Computed values

Task: estimate the transition-state theory on rev-vdW-DF2//r²SCAN+rVV10 result for the reaction O-H* + HfCpCl3 → O-HfCl3* + CpH (HfCpCl3 = trichloro(cyclopentadienyl)hafnium) at a full inhibitor layer of aniline (bound by aniline + OH* → C6H6N* + H2O; 4.2 per nm²) on amorphous HfO2 with 6.7 OH per nm² (1.19 nm² cell, gas at 10 Pa) (remark: not checked against measurements; a surface atom is drawn up, over an unknown barrier; from a constrained structure, not a true saddle; one patch of a glass that a learned potential made; the final products' energy is unknown; the inhibitors move aside, over an unknown barrier; with estimated vibrations).
Answer: common logarithm of the net per-site reaction rate in s⁻¹ at 150 °C, competition from other reactions ignored -38.6, common logarithm of the net per-site reaction rate in s⁻¹ at 250 °C, competition from other reactions ignored -31.6 and common logarithm of the net per-site reaction rate in s⁻¹ at 350 °C, competition from other reactions ignored -26.9